Calculated properties

[DFT-PBE] Ta2AsP (space group P-6m2, no. 187), under uniaxial strain of +3% in the [11-20] direction, other dimensions fixed: DOS near EF (about ±0.2 eV) = 0.160 states/eV per atom, avg. Fermi velocity vF = 3.615 10⁵ m/s
[DFT-PBEsol] IrMoO5 (space group Amm2, no. 38) (remark: doubtful): DOS near EF (about ±0.2 eV) = 0.262 states/eV per atom
[DFT-PBEsol] Co4NiAl5 (space group P4/m, no. 83), (001) biaxial strain, ε = -3.6%: DOS near EF (about ±0.2 eV) = 0.496 states/eV per atom, maximum spin magnetic moment on a single atom = 0.000 Bohr magnetons, ΔE vs. the undeformed cell = 15.02 meV per atom, mean in-plane stress (negative in compression) = -5.299 GPa
[DFT-PBEsol] Ta4BC (space group I422, no. 97): DOS near EF (about ±0.2 eV) = 0.489 states/eV per atom
[DFT-PBEsol] Zr4C3N (space group Pm-3m, no. 221): DOS near EF (about ±0.2 eV) = 0.200 states/eV per atom
[DFT-PBE] TiNbC (space group P3m1, no. 156), (0001) biaxial strain, ε = -1.5%: DOS near EF (about ±0.2 eV) = 0.967 states/eV per atom, avg. Fermi velocity vF = 2.568 10⁵ m/s, ΔE vs. the undeformed cell = 8.433 meV per atom, mean in-plane stress (negative in compression) = -6.839 GPa
[DFT-PBEsol] antiperovskite MgCo3C: DOS near EF (about ±0.2 eV) = 0.749 states/eV per atom, electron spin polarization in an energy window around EF = -51.32 %, maximum spin magnetic moment on a single atom = 0.365 Bohr magnetons
[DFT-r2SCAN] TiV2 (space group Fd-3m, no. 227), with the lattice vectors of HfV2: DOS near EF (about ±0.2 eV) = 1.612 states/eV per atom, electron spin polarization in an energy window around EF = -39.58 %, maximum spin magnetic moment on a single atom = 1.012 Bohr magnetons
[MS2] Ni2AlGe (space group Fm-3m, no. 225): DOS near EF (about ±0.2 eV) = 0.331 states/eV per atom, avg. Fermi velocity vF = 7.344 10⁵ m/s
[DFT-PBEsol] Cu2Al3 (space group Immm), +0.8% uniaxial strain along [100]: DOS near EF (about ±0.2 eV) = 0.349 states/eV per atom, ΔE vs. the undeformed cell = 0.283 meV per atom, uniaxial stress σ (positive in tension) = 0.644 GPa
[DFT (LDA)] ReSSe (space group P-3m1): DOS near EF (about ±0.2 eV) = 0.629 states/eV per atom
[PW91] Pt4GeSi3 (space group R3m): DOS near EF (about ±0.2 eV) = 0.209 states/eV per atom
[DFT (LDA)] SnGeO2Se2 (space group Cmmm, no. 65): DOS near EF (about ±0.2 eV) = 0.424 states/eV per atom
[DFT-PBE] LiPd4Au2Cd (space group Pmmm, no. 47): DOS near EF (about ±0.2 eV) = 0.401 states/eV per atom
[optB88-vdW] ZnPtAs2 (space group R3m): DOS near EF (about ±0.2 eV) = 0.540 states/eV per atom, avg. Fermi velocity vF = 5.573 10⁵ m/s
[DFT-PBEsol] Ge5Sn (space group P3m1, no. 156): DOS near EF (about ±0.2 eV) = 0.054 states/eV per atom
[WC] Ti2SiGe (space group C2/m): DOS near EF (about ±0.2 eV) = 0.562 states/eV per atom, avg. Fermi velocity vF = 3.345 10⁵ m/s
[DFT-PBEsol] YCoGa5 (space group P4/mmm, no. 123): DOS near EF (about ±0.2 eV) = 0.271 states/eV per atom
[rev-vdW-DF2] Hf3Ti2N5 (space group R-3m, no. 166), under uniaxial strain of +2% in the [0001] direction, other dimensions fixed: DOS near EF (about ±0.2 eV) = 0.369 states/eV per atom
[DFT (LDA)] NiCo2Si (space group Fm-3m, no. 225): DOS near EF (about ±0.2 eV) = 1.414 states/eV per atom, avg. Fermi velocity vF = 1.687 10⁵ m/s, electron spin polarization in an energy window around EF = -55.41 %, maximum spin magnetic moment on a single atom = 0.533 Bohr magnetons
[PW91] TiWAl2 (space group P4/mmm) (remark: doubtful): DOS near EF (about ±0.2 eV) = 0.738 states/eV per atom, avg. Fermi velocity vF = 3.095 10⁵ m/s
[SCAN] Pt6GeSi2 (space group P-6, no. 174), under uniaxial strain of +2% in the [0001] direction, other dimensions fixed: DOS near EF (about ±0.2 eV) = 0.204 states/eV per atom
[DFT-PBE] ZrCoNiSi2 (space group I-4m2, no. 119): DOS near EF (about ±0.2 eV) = 0.538 states/eV per atom, electron spin polarization in an energy window around EF = 5.37 %, maximum spin magnetic moment on a single atom = 0.687 Bohr magnetons
[revTPSS] NbVP2 (space group Imm2, no. 44), (001) biaxial strain, ε = -3%: DOS near EF (about ±0.2 eV) = 0.265 states/eV per atom, avg. Fermi velocity vF = 2.840 10⁵ m/s